DFT results

N-type carriers in monoclinic K3YF6 was studied in r2SCAN with spin–orbit coupling, where its Seebeck coefficient at 600 K (doping 1e+18 per cm³) equals -514 μV/K, its Seebeck coefficient at 600 K (doping 1e+19 per cm³) equals -318 μV/K and its Seebeck coefficient at 600 K (doping 1e+20 per cm³) equals -139 μV/K.